DFT results

## TiHf2O6 [C222], +1.2% shear strain between [100] and [010]
HSEsol results
calculated E_g: 5.98 eV

## rock-salt PbS, (001) in-plane biaxial strain of +1%, no out-of-plane cell relaxation
GW (G₀W₀@PBE) results
calculated lowest direct band-gap energy E_dir: 0.885 eV
measured: unstrained PbS (rocksalt, Fm-3m): smallest direct gap 0.41 eV (300 K, direct)